Q: What does PBEsol give for Na1 O12 Sr4 Ta3 [Im-3m]?
A: The average volume per atom is 13.3 A^3/atom.

Task: estimate the MACE-MPA-0 (machine-learned potential) result for Ba1 Ir1 K2 O4 [I-4m2].
Answer: average volume per atom 18.2 A^3/atom

Task: estimate the rev-vdW-DF2 result for Ga7 In1 S3 Se5 [P3m1] (biaxial ε_∥ = -4.5%, (0001) plane).
Answer: average electron effective mass 0.57 m_0

Q: What does r²SCAN give for Mo4 Ti3 [I4/mmm]?
A: The average volume per atom is 16.0 A^3/atom.

Task: estimate the PBEsol+DMFT result for As1 Ca1 Fe1 P1 Rh1 [Imm2] (sheared by +1.5% between the [010] and [001] axes).
Answer: largest paramagnetic-state d-shell local moment at long times 0.365 μ_B, largest equal-time local magnetic moment of any d shell 1.775 μ_B and effective mass enhancement 1.292

Task: estimate the r²SCAN result for Hf1 N3 W2 [P2_1/m].
Answer: enthalpy of formation -0.64 eV/atom

Q: What does PET-OMat-S (machine-learned potential) give for Pt3 Ta2 [P3m1] (at 12 gigapascals)?
A: The average volume per atom is 15.8 A^3/atom.

Task: estimate the HSE06 result for SrCaO2 [R-3m] (+2% biaxial strain in the (0001) plane, other dimensions held).
Answer: average electron effective mass 0.54 m_0

Q: What does HSE06 give for Cd1 Hg1 Mg2 Te4 [I-4] (biaxial ε_∥ = -1.5%, (001) plane)?
A: The calculated minimum vertical band gap is 1.928 eV, the hole effective mass m_h* harmonically averaged over directions is 0.314 m_0, the total energy per atom referenced to zero strain is 2.069 meV atom⁻¹ and the mean in-plane stress (negative in compression) is -0.626 GPa.

Q: What does r2SCAN+D3(BJ) give for Se1 Ta2 [P4/nmm] (biaxial ε_∥ = -2%, (001) plane) (remark: doubtful)?
A: The total energy per atom referenced to zero strain is 17.30 meV atom⁻¹.

Task: estimate the HSE06 result for Br5 Cu1 K4 [R3m].
Answer: ρ_calc 2.352 g/cm³, average nearest-neighbor distance 2.968 Å, unit-cell edge length a 4.862 Å, unit cell dimension c 64.09 Å and average K-site bond length (4 nearest neighbors) 3.150 Å

Q: What does PBEsol give for K1 Li1 Sb1 Tl1 [R3m]?
A: The average volume per atom is 31.4 A^3/atom.